First-principles data

Compound; Symmetry; Theory; N(EF) [per eV per atom]
TaRh2Zn intermetallic; Fm-3m; DFT-r2SCAN; 0.67